DFT-r2SCAN run on Y6IrO12 (space group R-3) finished: theoretical density = 5.95 g/cc, energy relative to the most stable decomposition products = -24 meV/atom, cohesive energy = 6.73 eV/atom
r²SCAN+DMFT at 600 K, paramagnetic run on Cs3NiO3 (space group P-1), double counting: following, kelvin: 600 finished: DMFT spectral gap in the paramagnetic state = 2.7 eV, largest long-time local moment (z component, paramagnetic DMFT) = 2.61 μB, largest equal-time local moment along one axis in DMFT = 2.67 μB
DFT-r2SCAN run on LaFe6Ni2TlSb24 (10-11) surface (space group R-3), no spin finished: vacuum work function = 4.43 eV
r²SCAN+rVV10 run on ScNb4Te4 (space group I4/m) finished: heat of formation = -0.52 eV/atom